Computed values

According to PET-OMAD-S (machine-learned potential), ordered KSn0.5Ge0.5Cl3 (space group No. 123) has a volume per atom of 30.2 Å3/atom. At the PET-OMAD-S (machine-learned potential) level, polar orthorhombic zirconium oxide (+1% equibiaxial strain in (001)) shows an energy difference ΔE with respect to the unstrained lattice of 2.971 meV per atom and a half-trace of the in-plane stress tensor (compression negative) of 4.169 GPa. At the MACE-MPA-0 (machine-learned potential) level, Pt2CoFeB4 (space group No. 6) (-1.6% equibiaxial strain in (100)) (remark: doubtful: it relaxed to a cell whose proportions differ from the given one's by over 8%) shows a volume per atom of 9.6 Å3/atom. According to PET-OMAD-S+D3(BJ) (machine-learned potential), ordered CsSnCl1.5Br1.5 (space group No. 99) (+0.8% equibiaxial strain in (110)) has a volume per atom of 34.7 Å3/atom. At the PBEsol level, GeSi2O6 (space group No. 21) (at p = 8 GPa) shows a calculated bandgap energy of 4.83 eV. According to HSE06@PBE, ordered Sn0.5Si0.5O2 (space group No. 5) has a calculated bandgap energy of 4.93 eV. According to PET-OMat-S (machine-learned potential), SnBaS2 (space group No. 14) has a ΔEf of -1.31 eV atom⁻¹. At the r²SCAN level, ordered MgSe0.8Te0.2 (space group No. 119) shows a volume per atom of 27.6 Å3/atom.